## monoclinic Rb2Hg2ThI6 (C2/m)
r2SCAN+rVV10 results
occupied Th 5f band center relative to the valence band maximum: -1.51 eV
number of 5p electrons per iodine atom in filled states: 5.4
occupied I 5p band center relative to the valence band maximum: -1.93 eV

## monoclinic Bi3SbSe3 (P21/m)
r2SCAN+rVV10 results
occupied Sb 5p band center relative to the valence band maximum: -2.25 eV
number of 4p electrons per selenium atom in filled states: 4.5
occupied Se 4p band center relative to the valence band maximum: -2.30 eV

## trigonal KGaBiH (P3m1)
r2SCAN+rVV10 results
occupied Bi 6s band center relative to the valence band maximum: -10.52 eV
number of 6p electrons per bismuth atom in filled states: 3.6
occupied Bi 6p band center relative to the valence band maximum: -1.89 eV
number of 1s electrons per hydrogen atom in filled states: 1.2
occupied H 1s band center relative to the valence band maximum: -4.57 eV

## monoclinic RbNpCl5 (C2/c)
r2SCAN+U results
occupied Cl 3p band center relative to the valence band maximum: -1.64 eV